[r²SCAN+D4] Cu₈O₂SeS [F4̄3m, No. 216] (remark: doubtful: the cell and its end members may not have kept one structure): mixing energy relative to Cu₄OS and Cu₄OSe in the P4̄3m structure = 8.511 meV per atom